Simulation summary

- Ga2O3 in the amorphous phase, Ga atom (bonded to 4 O; 2.76 Å from the defect) at an O vacancy (charge 0; the missing O was bonded to 3 Ga; nearest metals Ga at 1.4 Å, Ga at 1.8 Å, Ga at 2.2 Å, Ga at 2.8 Å and Ga at 3.0 Å): LAK on r²SCAN geometries (remark: such values missed their lab check; a learned potential made the glass) quadrupole coupling C_Q of ⁷¹Ga 13.5 MHz
- amorphous indium gallium oxide with an atomic In:Ga ratio of 1:2, Ga atom (bonded to 5 O; 2.69 Å from the defect) at interstitial H (charge +1; as a hydroxyl; nearest metals Ga at 2.5 Å, Ga at 2.7 Å, Ga at 2.7 Å, In at 2.7 Å and Ga at 3.3 Å): LAK on r²SCAN geometries (remark: such values missed their lab check; a learned potential made the glass) quadrupole coupling C_Q of ⁷¹Ga 30.1 MHz
- amorphous indium gallium oxide with an atomic In:Ga ratio of 1:5, Ga atom (neighbours O at 1.87, 1.89, 1.96, 1.97 and 2.03 Å; nearest metal Ga at 2.97 Å; 3.92 Å from the defect) at an O vacancy (charge +2; the missing O was bonded to 3 Ga; nearest metals Ga at 2.1 Å, Ga at 2.4 Å, Ga at 3.0 Å, Ga at 3.1 Å and Ga at 3.6 Å): LAK on r²SCAN geometries (remark: such values missed their lab check; a learned potential made the glass; includes a lasting rearrangement of the glass) quadrupole coupling C_Q of ⁷¹Ga -13.6 MHz, field-gradient asymmetry η 0.73
- amorphous gallium zinc oxide with an atomic Ga:Zn ratio of 2:1, Ga atom (bonded to 4 O; 3.58 Å from the defect) at an O vacancy holding one H (charge +1; as H on metal; the missing O was bonded to 3 Ga; nearest metals Ga at 1.8 Å, Ga at 1.9 Å, Ga at 2.8 Å, Ga at 3.5 Å and Ga at 3.7 Å): LAK on r²SCAN geometries (remark: such values missed their lab check; a learned potential made the glass; includes a lasting rearrangement of the glass) quadrupole coupling C_Q of ⁷¹Ga 15.5 MHz